Within PBEsol, MgGeZn2O4 in #121 (remark: doubtful) is found to have a hole effective mass (harmonic mean over directions) of 1.503 m_e.